When a sheet of Hf2Zr2Se5S3 is calculated with PET-OMAD-S+D3(BJ) (machine-learned potential), the energy of mixing from HfZrSe4 and HfZrS4 as such sheets is 0.008 meV/atom.